Simulation summary

SG4 predicts that A15 Nb$_{3}$Pt has an electronic density of states near the Fermi level (within about 0.4 eV) of 1.111 states/eV per atom.
DFT-HSE06 predicts that a (010)-oriented Mg1 Rb2 Se4 Zn2 surface in C2/m, No. 12 (4.0 Å slab) has a theoretical direct gap E$_{g}$,dir of 2.958 eV.
DFT-HSE06 predicts that the (11-20) surface of Hf2GaN in R-3m (4.8 Å film) has an electronic density of states near the Fermi level (within about 0.2 eV) of 0.411 states/eV per atom.
rev-vdW-DF2 predicts that a Sb substitutional on Te in Hf1 S2 Sn1 Te2 in Imma, No. 74 (substituted fraction x = 1/8) has an electronic density of states near the Fermi level (within about 0.4 eV) of 0.368 states/eV per atom.
B3LYP gives Ge1 O3 Sn1 in P2$_{1}$/c, No. 14 a theoretical max. energy gap near E$_{F}$ of 3.296 eV and a theoretical energy separation between the highest filled and lowest empty states of 3.296 eV.
DFT-PBEsol predicts that a C substitutional on O (next to 1 Nb) in tetragonal potassium niobate (substituted fraction x = 1/18) (remark: doubtful: the cells may differ in a second way, such as a distortion that only some of them made, so their differences needn't come from the stated change) has a lattice parameter along the a axis of 4.031 Å, a lattice parameter c of 4.022 Å, a mean dopant–nearest-neighbour distance of 2.139 Å and a change in average atomic volume of 1.999 %.
DFT-HSE06 gives Al4 Os1 Ru1 in Pmc2$_{1}$, No. 26 (remark: doubtful: it includes the strain energy of another functional's geometry) a formation enthalpy of -0.7 eV/atom.
DSH predicts that a Pb substitutional on Zn in zinc-blende ZnSe in F-43m, No. 216 (Pb doping level: 6.25%) has a theoretical max. energy gap near E$_{F}$ of 2.050 eV and a theoretical energy separation between the highest filled and lowest empty states of 2.050 eV. As measured, ZnSe (F-43m) has a band gap of 2.7 eV (p-type).